1. Mo3S8W (#44), uniaxial strain ∥ [100]: +0.5%: r²SCAN computed minimum direct band gap 1.655 eV